Calculated properties

Formula  Case  Theory  Remark  Ta 4f binding energy relative to gas-phase TaF5 (solid referenced to the Fermi level, gas to the vacuum level) [eV]  ΔE_B(Ta 4f) relative to the mean line inside the electrode [eV]
metal-insulator-metal stack (monoclinic HfO2(001), TaN(001) electrodes)  Ta atom (bonded to 5 N at 2.29 to 2.37 Å, 1 Ta at 2.82 Å and 1 Hf at 3.16 Å; in the electrode's outer plane) in a stack  r²SCAN ΔSCF  atoms' shifts narrowly missed their lab check; one small model of the interface; the stack has a lower, rebuilt form  -12.25  -0.31